crystal & space group & functional & elastic constant C11 [GPa] & elastic constant C12 [GPa] & elastic constant C13 [GPa] & elastic constant C22 [GPa] & elastic constant C23 [GPa] & elastic constant C33 [GPa] \\
\hline
Ti2Ta3W intermetallic & P-1, #2 & r²SCAN & 268 & 135 & 139 & 269 & 138 & 273 \\